First-principles data

chlorinated (-111)-oriented slab of monoclinic HfO2 with 9.2 × 10¹⁴ chlorine atoms per cm², reaction Hf(C2H5)* + Cl* + C2H6(g) → Hf(C2H5)2* + HCl(g) at a top Hf atom (originally bonded to 4 O and 3 Cl), 1.31 nm² cell by r2SCAN+rVV10 (remark: not checked against measurements; includes the strain of a crowded layer; may include a rearrangement of the surface) => ligand uptake energy (negative = exothermic) 2.15 eV
tetragonal perovskite BaTiO3, F_i defect by r²SCAN (remark: the perfect host is probably unstable at 0 K) => Bader charge on F for defect charge state q = +1 -0.82 e, Bader charge on F for defect charge state q = -1 -0.77 e
the gas-phase reaction Ga(thd) → Ga + thd, thd: 2,2,6,6-tetramethyl-3,5-heptanedionato by ωB97M-V//PBE0-D3(BJ) (remark: not checked against measurements) => ΔH_diss(298 K) of the bond 425.7 kJ mol⁻¹, ΔGr at 298 K and 1 bar 378 kJ mol⁻¹, ΔGr at 500 K and 1 bar 345 kJ mol⁻¹, ΔGr at 700 K and 1 bar 312 kJ mol⁻¹
corundum (Al2O3), H_i defect, charge -1, no free-carrier scattering, 1e20 defects/cm³ by r2SCAN + T-matrix and Boltzmann transport (remark: this method missed its lab check on dopants that give free carriers; the defect's scattering is probably a little low) => average phonon-defect scattering rate at 2 THz 0.72 ns⁻¹, average phonon-defect scattering rate at 3 THz 3.8 ns⁻¹, average phonon-defect scattering rate at 4 THz 12 ns⁻¹, average phonon-defect scattering rate at 6 THz 110 ns⁻¹, average phonon-defect scattering rate at 8 THz 120 ns⁻¹, average phonon-defect scattering rate at 12 THz 140 ns⁻¹
SiO2(101) surface (α-cristobalite) bearing 4.9 OH/nm² as single silanols, reaction O-TaCl4* + SiH4 → O-TaHCl3* + SiH3Cl (ligand swap with a co-reactant; following O-H* + TaCl5 → O-TaCl4* + HCl; the grafted Ta is bonded to one O and one OH of the surface), 1.63 nm² cell by RPBE//r2SCAN+rVV10 (remark: not checked against measurements) => activation barrier relative to the adsorbed state 0.70 eV, transition-state energy relative to the separated reactants 0.74 eV, reverse barrier from the adsorbed products 0.57 eV, overall energy barrier including desorption (largest rise from any state to a later one) 0.74 eV
a regular In-O bond near the interface of amorphous HfO2 on amorphous InGaZn4O7, 0.7 Å into the amorphous InGaZn4O7 from interface 2, total charge 0, reaction: In-O + H2 → In-H + H-O by r²SCAN (remark: one path at one site in one model; only H's modes are counted; not checked against measurements) => forward-barrier shift from zero-point motion with hydrogen -0.025 eV, zero-point correction to the forward migration or reaction barrier for ²H -0.018 eV, zero-point energy correction to the reverse barrier for hydrogen -0.135 eV, ΔZPE‡_rev (D) -0.096 eV, ZPE correction to the reaction energy (H) 0.110 eV, reaction ZPE change, products minus reactants, with D 0.078 eV
F2 adsorbed on fluorinated monoclinic ZrO2(-111), with 18.0 F per nm², coverage 0.75 per nm², intact by r2SCAN+rVV10 (remark: the surface is metastable, as it has a lower form; at best metastable, as a reacted form is lower in r2SCAN+rVV10) => slab deformation energy 0.01 eV, adsorbate distortion energy 0.00 eV, interaction energy of the deformed adsorbate and surface -0.23 eV, nonlocal dispersion contribution to the adsorption energy -0.12 eV, zero-point energy change upon adsorption (ΔZPE) 0.02 eV, top harmonic vibrational wavenumber of the adsorbate 1024 1/cm
ring-opening step cyclo[CCCH(O)CHCHCH]* -> CHCHCHCCCHO* on the Ir(211) surface by rev-vdW-DF2 => TS bond distance of the cleaving C–C bond 2.22 Å, rigid-slab imaginary frequency at the first-order saddle point, given as a positive number 410 1/cm, net adsorbate charge at the transition state from Bader analysis -0.81 e, ZPE correction to the forward barrier -0.09 eV